Simulation summary

We ran MACE-MPA-0 (machine-learned potential) on TaCoIrAl5 (P1, no. 1) (remark: doubtful: it relaxed to a cell whose proportions differ from the given one's by over 8%) and found that its Hill shear modulus is 47.54 GPa, its Hill Young's modulus E_H is 129.1 GPa, its highest Γ-point phonon frequency of the simulation cell is 368.5 cm^-1, its energy relative to the Pmm2 ordering is 11.49 meV per atom, its polycrystalline Poisson's ratio ν (Hill average) is 0.358 and its polycrystalline longitudinal sound velocity is 5.145 km s⁻¹.